Simulation summary

At the GGA-PBEsol level, K<sub>2</sub>TeCl<sub>3</sub>Br<sub>3</sub> (#160) (remark: doubtful) shows a m<sub>e</sub>* of 0.43 m0.

At the DFT-LDA level, RbVCrO6 (Imma) (at 6 gigapascals) shows a m<sub>e</sub>* of 0.48 m0.

At the revPBE level, PbSrTi<sub>2</sub>O<sub>6</sub> (#38) (remark: doubtful) shows a m<sub>e</sub>* of 1.00 m0.

According to rev-vdW-DF2, SiC (#187) ([1-100] axis strained uniaxially by -2%) has a m<sub>e</sub>* of 0.38 m0. Experimentally, unstrained SiC (phase not stated) has an electron mass of 0.6 m_e.

At the GGA-PBE level, PbSb2O6-type CaSb<sub>2</sub>O<sub>6</sub> (+2.4% equibiaxial strain in (10-10)) shows a m<sub>e</sub>* of 0.40 m0.

At the PBE+D3(BJ) level, Al<sub>4</sub>TeSe<sub>2</sub>S (#156) shows a m<sub>e</sub>* of 0.65 m0.

At the MS2 level, VTaO<sub>4</sub> (#115) (remark: doubtful) shows a m<sub>e</sub>* of 0.71 m0.

At the GGA-PBEsol level, Pb<sub>2</sub>Hg<sub>2</sub>S<sub>3</sub>Se (#156) (remark: doubtful: the gap is so narrow that the bands may be inverted) shows a m<sub>e</sub>* of 0.11 m0.

At the GLLB-SC level, Mg<sub>3</sub>Pb<sub>3</sub>Zn<sub>2</sub>S<sub>8</sub> (#12) (remark: doubtful) shows a m<sub>e</sub>* of 0.36 m0.

At the GGA-PBE level, Mg<sub>2</sub>SnSiO<sub>6</sub> (#146) shows a m<sub>e</sub>* of 0.37 m0.

According to PBEsol+D3(BJ), InAlPAs (Pmm2) (+3% shear strain between [100] and [001]) has a m<sub>e</sub>* of 0.29 m0.

At the GGA-PBEsol level, MgMnSeTe (#25) shows a m<sub>e</sub>* of 0.84 m0.

According to GGA-PBEsol, Hf3ZrO8 (I-42m) (+2.4% biaxial strain in the (100) plane) has a m<sub>e</sub>* of 1.37 m0.

According to r²SCAN, RbNaLi2O2 (Pmn21) (+2.4% uniaxial strain along [001], other dimensions held) has a m<sub>e</sub>* of 0.49 m0.

At the r2SCAN+D3(BJ) level, NbOCl<sub>3</sub> (#113) ([100] axis strained uniaxially by +3.6%) (remark: doubtful: the result may have an error that comes from the set-up or the analysis) shows a m<sub>e</sub>* of 4.95 m0.

According to LAK, KNaZn<sub>2</sub>F<sub>6</sub> (#225) ([001] axis strained uniaxially by +1.5%) has a m<sub>e</sub>* of 0.47 m0.

According to GGA-PBE, a 2D slab of Bi<sub>2</sub>Sb<sub>4</sub>Te<sub>9</sub> (isotropic in-plane strain of -2%) has a m<sub>e</sub>* of 0.10 m0.

At the DFT-LDA level, Sn<sub>3</sub>S<sub>5</sub>Se (#156) shows a m<sub>e</sub>* of 0.34 m0.

At the GGA-PBE level, Ba<sub>3</sub>Zr<sub>2</sub>SnO<sub>9</sub> (#25) (with the lattice vectors of Ba<sub>3</sub>Ti<sub>2</sub>SnO<sub>9</sub>) shows a m<sub>e</sub>* of 0.47 m0.

At the GGA-PBEsol level, Ge3Si3N8 (C2) (+3% biaxial strain in the (001) plane, other dimensions held) shows a m<sub>e</sub>* of 0.31 m0.

According to PBEsol+D3(BJ), HgZn<sub>3</sub>Se<sub>2</sub>Te<sub>2</sub> (#25) has a m<sub>e</sub>* of 0.04 m0.

According to GGA-PBE, Pb<sub>3</sub>S<sub>2</sub>Se (#139) ((001) biaxial strain, ε<sub>∥</sub> = +2.4%, ε<sub>⊥</sub> = 0) has a m<sub>e</sub>* of 0.16 m0.

At the DFT-LDA level, Hf<sub>3</sub>Ge<sub>3</sub>N<sub>8</sub> (#174) shows a m<sub>e</sub>* of 0.33 m0.

At the GGA-PBEsol level, SrCa<sub>2</sub>F<sub>6</sub> (#139) shows a m<sub>e</sub>* of 0.55 m0.